At the rev-vdW-DF2 level, the reaction Ru(cymene)(tmm)* → Ru(CH2C(CH)CH2)(cymene)* + H* on Ru(0001) precovered with 10.1 H per nm² (1.59 nm² cell, cymene: p-cymene, tmm: trimethylenemethane) (remark: this method missed its lab check on clean surfaces' barriers; the search may have missed a lower arrangement of the layer) shows a forward activation barrier from the adsorbed reactant of 0.19 eV. At the rev-vdW-DF2 level, *C2H4 → *CH2CH + *H over Mo(111) (remark: this method missed its lab check) shows a forward activation barrier from the adsorbed reactant of 0.69 eV and a TS energy vs. gas-phase reactant of -0.87 eV.